{"compound": "HfZrO4", "space_group": "Pc", "system": "W on Hf's site next to a vacancy of O, polar orthorhombic phase, Hf and Zr in alternate (001) planes, charge +3, spin 1/2, on the O site with 2 Hf and 2 Zr at a mean 2.19 Å, about C1 symmetry, nucleus: O with 1 W at 1.81 Å, 1 Hf at 2.38 Å and 1 Zr at 2.40 Å, 1.81 Å from the atom with the most spin", "method": "HSE", "remark": "the sign means little, as η is near 1", "quadrupole coupling eQVzz/h of ¹⁷O [MHz]": -0.97, "field-gradient asymmetry η": 1}
{"compound": "bare Rh(111) surface", "system": "ordered monolayer of the thiol C2H6S (R-SH → RS* + ½ H2, R = ethyl), 1-molecule cell, 5.36 molecules/nm²", "method": "BEEF-vdW on rev-vdW-DF2 geometries", "remark": "not checked against measurements", "reaction energy per molecule (from the uncoated surface and the gas, negative if favourable) [eV]": -1.52, "work function of the uncoated surface [eV]": 5.36}
{"compound": "hexagonal Ti₂AlC", "space_group": "P6₃/mmc, No. 194", "system": "Ir diffusing by the vacancy mechanism, replacing aluminum, with an aluminum-site vacancy as its partner", "method": "r²SCAN", "remark": "not checked against measurements", "solute-vacancy binding energy (positive if they attract) [eV]": 0.35}
{"compound": "interstitial H near the amorphous SiO₂/β-Ga₂O₃(010) interface", "system": "1.6 Å into the amorphous SiO2 from interface 2, bonded to 1 O at charge +1, bonded to 1 Ga at charge -1, Fermi level at the VBM of β-Ga2O3, against H2 molecules", "method": "r²SCAN", "remark": "one site in one model; includes a wider rearrangement of the stack; its depth differs with its charge; not checked against measurements", "formation energy (charge -1) [eV]": 1.92}
{"compound": "H₂O* → OH* + H* on Ru(10-15) with 1.2 2,3-dimethylbutadiene molecules per nm² preadsorbed", "system": "1.69 nm² cell, dmbd: 2,3-dimethylbutadiene", "method": "optB88-vdW//rev-vdW-DF2", "remark": "the same calculation in rev-vdW-DF2 missed its lab check on clean surfaces' barriers; any barrier to entering the layer is left out", "energy of the transition state relative to the gas-phase reactant [eV]": -0.29}
{"compound": "hydroxylated monoclinic HfO2(-111), with 2.3 terminal OH and 2.3 bridging OH per nm²", "system": "C atom (in C6H15O3Ti; bonded to 3 H and C; one of 4 alike) of the adsorbed product of the step O-Ti(OiPr)3* + H2O → O-Ti(OH)(OiPr)2* + iPrOH (earlier: Ti(OiPr)4 binds at O-H and loses OiPr as iPrOH), coverage 0.76 per nm²", "method": "HSE06 ΔSCF on r2SCAN+rVV10 geometries", "remark": "its lab check passed, but had no case like this; the product may have lower forms", "core-level C 1s binding energy (from the vacuum level of the adsorbate-free surface, calibrated to one measured line) [eV]": 289.79}
{"compound": "low quartz (SiO₂)", "system": "Hf-on-Si substitution adjacent to a Mg-on-Si substitution, charge -1, spin 1/2, about C1 symmetry, nucleus: Si with 4 O at 1.61 to 1.65 Å, 4.15 Å from the atom with the most spin", "method": "PBEsol on HSE06 geometries", "remark": "HSE06, which gave the structure, may spread the hole too far", "net spin on the atom (in its Voronoi cell) [electrons]": 0.000}
{"compound": "aqueous acid–base equilibrium [MoO₂(C₃H₃O₄)₂(H₂O)] ⇌ H⁺ + [MoO₂(C₃H₂O₄)(C₃H₃O₄)(H₂O)]⁻", "system": "ligand, in any protonation state: malonate", "method": "ωB97M-V/SMD//B3LYP-D4 with 12 explicit outer waters", "remark": "this method missed its lab check; the method's mean absolute error on like measurements is 1.6 log units; a species often fell apart among outer waters", "pKa at 25 °C": 3.4, "standard Gibbs energy of reaction at 25 °C [kJ/mol]": 19.4}
{"compound": "perovskite SrZrO3 with 1 In for Zr and 1 Ta for Zr in 8 formula units", "system": "lowest arrangement found, stress-free, space group P-1, pseudocubic axes a ≤ b ≤ c", "method": "r2SCAN+rVV10", "remark": "this method missed its lab check", "soft-mode frequency along a [cm-1]": 116, "soft-mode frequency along b [cm-1]": 97, "soft-mode frequency along c [cm-1]": 205, "soft-mode share of the ionic permittivity along a": 0.10, "soft-mode share of the ionic permittivity along b": 0.10, "soft-mode share of the ionic permittivity along c": 0.18}
{"compound": "CH₃CH(CH₂)NC(CH₂)NCH(CH₃)CH₃ adsorbed on the NiSi (010) facet terminated by nickel and silicon (b axis shortest, c axis longest)", "method": "rev-vdW-DF2", "remark": "the surface itself rearranges", "net Bader charge on the adsorbate [e]": -1.97, "work function change on adsorption (one adsorbate per 1.73 nm²) [eV]": -0.77, "highest harmonic wavenumber of the adsorbate [cm-1]": 3138}
{"compound": "cubic OsAl", "space_group": "Pm-3m, No. 221", "system": "Sc diffusing by the vacancy mechanism, replacing aluminum, with an aluminum-site vacancy as its partner", "method": "optB86b-vdW on r2SCAN geometries", "remark": "not checked against measurements; an upper bound; activation energies built on it missed their lab check", "migration barrier (in all three dimensions) [eV]": 3.74, "top of the highest hop in which the guest moves (above the lowest guest-vacancy pair) [eV]": 3.70}
{"compound": "orthorhombic (Pca2_1) ZrO₂(111) ferroelectric capacitor with Ru(0001) electrodes at zero bias", "system": "6 cation planes thick, hcp Ru strained to fit the film, abrupt single-domain model, polarization counted from cubic fluorite, polarized from bottom to top, with one O vacancy just under cation plane 2 from the bottom (by its place in the cubic fluorite), on a site that is fourfold in the bulk, one per 46 Å², neutral cell", "method": "r2SCAN+rVV10", "remark": "not checked against measurements; the defect may be spread over several sites", "number of electrons that the defect gives the bottom electrode's own atoms (Bader)": 1.00, "number of electrons that the defect gives the top electrode's own atoms (Bader)": -0.07}
{"compound": "rhombohedral ZnInGaO₄", "space_group": "R3m, No. 160", "system": "Be-on-Ga substitution, ordered host, 1×10²⁰ defects per cm³ in charge state +1, excluding free-carrier scattering", "method": "HSE06 (partly with r2SCAN force constants) + T-matrix and Boltzmann transport", "remark": "the same calculation in r2SCAN missed its lab check on dopants that give free carriers; the defect's scattering is probably a little low; the real, disordered material conducts heat much less well", "mean phonon-defect scattering rate (0.5 THz) [ns⁻¹]": 0.030, "mean phonon-defect scattering rate (1 THz) [ns⁻¹]": 0.48, "mean phonon-defect scattering rate (1.5 THz) [ns⁻¹]": 3.3, "mean phonon-defect scattering rate (2 THz) [ns⁻¹]": 42, "mean phonon-defect scattering rate (3 THz) [ns⁻¹]": 71, "mean phonon-defect scattering rate (4 THz) [ns⁻¹]": 76}
{"compound": "C54-type TiSi₂(001), clean and reconstructed, after Br adsorption at 15.3 nm⁻²", "system": "simulation cell with a 1.57 nm² cross-section parallel to the surface", "method": "r2SCAN+rVV10", "remark": "a lower structure may exist; a rebuilt layer, which a real surface needn't reach; from a provisional projection; r2SCAN+rVV10's magnetism here may be an artefact", "mean Br-Si ICOHP (added Br bonded to 1 Si) [eV]": -6.42, "mean Br-Si bond order ICOBI (added Br bonded to 1 Si)": 0.93}
{"compound": "ZB InP", "system": "Cd-on-In substitution, charge -1, atom: In with 4 P at 2.53 to 2.57 Å, 4.2 Å from the defect", "method": "PBEsol ΔSCF on r2SCAN geometries", "remark": "such values missed their lab check, which had only other elements; one k-point can split like atoms by about 0.3 eV", "core-level In 3d binding-energy shift (relative to the perfect crystal) [eV]": -0.28}
{"compound": "trigonal W₂C", "space_group": "P-31m, No. 162", "system": "Mn-on-C substitution, most favorable crystallographically distinct site", "method": "PBEsol on r2SCAN geometries", "remark": "not checked against measurements", "solution energy (against bulk Mn and diamond) [eV]": 3.67}
{"compound": "shorted capacitor of wurtzite Al0.67Sc0.33N (0001) on Al(111) and under Ru(0001)", "system": "8 cation planes thick, ordered alloy with zigzag chains of the rarer cation, fcc Al and hcp Ru strained to fit the film, abrupt single-domain model, at the top electrode", "method": "PBEsol on r2SCAN+rVV10 geometries", "remark": "the same calculation in r2SCAN+rVV10 missed its lab check; an electrode reconstructed; includes any change in the interface's bonding", "change in the electron barrier on polarization switching (pointing away from the electrode minus toward it) [eV]": -0.51}
{"compound": "one Hf atom on free-standing monolayer h-BN with a 21.8° tilt boundary of pentagons and heptagons, with N-N bonds", "method": "rev-vdW-DF2 on r2SCAN+rVV10 geometries", "remark": "the same calculation in r2SCAN+rVV10 missed its lab check", "binding energy (at its deepest site, against the free atom, positive if bound) [eV]": 4.69, "energy relative to an adatom on the pristine sheet (at its deepest site) [eV]": -3.92}
{"compound": "SiO₂/4H-SiC(1-100)", "system": "C atom (bonded to 1 C at 1.55 Å and 3 Si at 1.93 to 1.96 Å; bonded to the added C; 1.1 Å into the 4H-SiC from the interface) at interstitial C (charge 0; 0.9 Å into the 4H-SiC from the interface) in a stack", "method": "HSE06 ΔSCF", "remark": "atoms' shifts narrowly missed their lab check; one small model of the interface; includes a wider rearrangement of the stack; atoms move off their sites", "core-level C 1s binding-energy shift (relative to the same atom without the defect) [eV]": 0.91}
{"compound": "theta-Al₂O₃", "space_group": "C2/m, No. 12", "system": "Hf-on-Al substitution adjacent to a Si-on-Al substitution, lowest-energy configuration for each charge state", "method": "DD-r2SCAN", "remark": "not checked against measurements", "relaxation volume (charge -1, Fermi level at the valence band top) [Å³]": 13.5, "relaxation volume (charge -1, Fermi level at the conduction band bottom) [Å³]": 6.2}
{"compound": "orthorhombic ZrO₂", "space_group": "Pca2₁, No. 29", "system": "polar orthorhombic, axes b < c < a, uniaxial tension along [001], other stresses relaxed", "method": "GGA-PBEsol", "true tensile stress (at 1% tensile strain) [GPa]": 3.13, "true tensile stress (at 2.5% tensile strain) [GPa]": 7.84, "true tensile stress (at 5% tensile strain) [GPa]": 15.3, "true tensile stress (at 6.2% tensile strain) [GPa]": 18.4, "true tensile stress (at 7.5% tensile strain) [GPa]": 20.8, "true tensile stress (at 8.3% tensile strain) [GPa]": 21.4}
{"compound": "zinc blende GaAs", "space_group": "F-43m, No. 216", "system": "Mg-on-Ga substitution adjacent to H in an interstitial position, total magnetic moment 1 μB for q = -1 and 0 μB for q = -2, metastable configuration at q = -1", "method": "HSE", "remark": "one charge is never the lowest (negative U); the pair isn't bound at some charges; depends on the cell's size; such values missed their lab check", "effective phonon energy (charge -1, along the -1/-2 configuration coordinate) [meV]": 10, "relaxation energy (charge -2, from the geometry of charge -1) [eV]": 0.15, "Huang Rhys factor (charge -2, from the geometry of charge -1)": 10, "effective phonon energy (charge -2, along the -1/-2 configuration coordinate) [meV]": 14, "emission width at 0 K (electron capture at charge -1) [eV]": 0.13}
{"compound": "amorphous In-Zn mixed oxide with a molar In-to-Zn ratio of 1:2", "system": "Zn atom (neighbours O at 1.94, 1.95 and 1.97 Å; H at 1.69 Å; nearest metal Zn at 2.88 Å; 1.69 Å from the defect) at an O vacancy holding one H (charge +1; as H on metal; the missing O was bonded to 2 In and 2 Zn; nearest metals Zn at 2.0 Å, In at 2.1 Å, Zn at 2.1 Å, In at 2.5 Å and Zn at 2.9 Å)", "method": "r²SCAN", "remark": "such values missed their lab check; a learned potential made the glass", "quadrupole coupling C_Q of ⁶⁷Zn [MHz]": -13.4, "field-gradient asymmetry η": 0.15}
{"compound": "N replacing O, plus added F, near the interface of an amorphous HfO₂ layer on amorphous In₂O₃", "system": "d_int = 0.6 Å (in a-In₂O₃, from interface #1)", "method": "r²SCAN", "remark": "one site in one model; includes a wider rearrangement of the stack; its depth differs with its charge; not checked against measurements", "binding energy (positive if bound) relative to a free F atom (charge +1 before and after) [eV]": 4.13, "binding energy (positive if bound) relative to a free F atom (charge 0 before and after) [eV]": 3.88}